First-principles data

We ran HSE06 on keatite (SiO2) and found that its theoretical widest gap near the Fermi level is 7.557 eV and its theoretical gap between filled and empty levels is 7.557 eV. In the lab, SiO2 (phase not stated) shows a band gap of 9.0 eV (indirect).
When Se_Cl in a sheet of lithium hafnium chloride Li2HfCl6 (1 out of 24) is calculated with PBEsol, the theoretical widest gap near the Fermi level is 2.444 eV and the theoretical gap between filled and empty levels is 0.169 eV.
When Sb_Ga (site 1 of 2) in monoclinic Ga2S3 (Cc, no. 9) (1 out of 24) is calculated with evGW0@PBEsol, the theoretical widest gap near the Fermi level is 2.799 eV and the theoretical gap between filled and empty levels is 2.799 eV. Experimentally, undoped Ga2S3 (Cc) has a band gap of 2.8 eV.
We ran DSH on In5AlP4As2 (Pm, no. 6) and found that its theoretical widest gap near the Fermi level is 1.456 eV and its theoretical gap between filled and empty levels is 1.456 eV.